Simulation summary

* Cs3NaSc2Cl9 [P-3m1]: hybrid DFT (HSE06) theoretical Eg 0.00 eV
* Zr5CoSn3 [P63/mcm]: DFT (r2SCAN) absolute local spin moment on Co including SOC 1.56 μB, total spin mag. moment incl. SO coupling 0.70 μB per formula unit
* Mn3Si2Te6 [P-31c]: r²SCAN+rVV10 elastic constant C11 87.6 GPa, elastic constant C12 27.3 GPa, elastic constant C13 20.8 GPa, elastic constant C33 53.5 GPa, elastic constant C44 21.8 GPa, elastic constant C15 3.7 GPa
* tetragonal Ti₄Pt₅Al [No. 123]: DFT (r2SCAN) 3d-projected electron count per Ti site in the occupied bands 2.8, occupied Ti 3d band centre relative to EF -2.49 eV, 5d-projected electron count per Pt site in the occupied bands 8.9, occupied Pt 5d band centre relative to EF -4.24 eV, 3p-projected electron count per Al site in the occupied bands 2.3, occupied Al 3p band centre relative to EF -4.48 eV
* tetragonal Sc₂CrIr₅B₂ [No. 127]: DFT (r2SCAN) DOS(EF) 0.18 per eV per atom
* orthorhombic Ti₄C₂Se [No. 63]: DFT (r2SCAN) E_form -0.98 eV per atom
* ErPt3Al5 [Pnma]: DFT (r2SCAN) (remark: metallic, and in good metals electrons carry most of the heat) bulk/shear modulus ratio 3.09, P-wave velocity VP 4.62 km s⁻¹, transverse speed of sound 2.19 km s⁻¹, average acoustic velocity 2.47 km s⁻¹, TD 287 K, minimal lattice thermal conductivity (k_min) 0.76 W/m-K
* monoclinic RbCuVCl₆ [No. 5]: r²SCAN+U+rVV10 magnetic moment at the Cu site -0.58 μB, magnetic moment at the V site 1.72 μB